Computed values

At the r2SCAN level, SnO2 (P42/mnm) with a substitutional niobium concentration of 1.1×10²¹ cm⁻³ (4.17% of the tin positions) (periodic array of neutral dopants, at the undoped r2SCAN lattice, no spin-orbit coupling) (remark: the same calculation in HSE06 missed its lab check; dopant states pin the Fermi level, so the carrier count is an estimate) shows a ΔE_BM (pristine host, rigid-band model, equal electron density) of 0.755 eV, an optical mass m_opt of the unperturbed host bands filled to the same electron concentration of 0.310 m₀ and an unscreened plasmon energy of the undoped host at matched electron density in the rigid-band approximation (RBA) of 1.22 eV.

According to LAK on r2SCAN geometries, Fd-3m Ge with [As_Ge] = 1.4×10²¹ cm⁻³ (3.12% of lattice sites) (periodic array of neutral dopants, at the undoped r2SCAN lattice, no spin-orbit coupling, conduction band edge taken at L) (remark: the same calculation in HSE06 missed its lab check; the sampled k-points may miss some valleys) has an optical gap widening in a charged cell of the undoped host with as many extra electrons and a uniform positive background of 0.470 eV, an electron effective mass from the plasma frequency (undoped host in jellium, same n) of 0.214 m₀ and an unscreened plasma energy ħω_p of the undoped host at the same electron density in jellium of 2.97 eV.